DFT results

| Crystal | System | Functional | Remark | ¹⁷O C_Q [MHz] |
|---|---|---|---|---|
| non-crystalline Ga-Zn oxide of metal composition Ga:Zn = 1:5 | O atom (bonded to 2 Ga and 1 Zn; 3.02 Å from the defect) at an O vacancy holding one H (charge +1; as H on metal; the missing O was bonded to 1 Ga and 2 Zn; nearest metals Ga at 1.7 Å, Zn at 1.9 Å, Zn at 2.1 Å, Ga at 3.2 Å and Zn at 3.2 Å) | HSE06 on r2SCAN geometries | such values missed their lab check; a learned potential made the glass | 4.62 |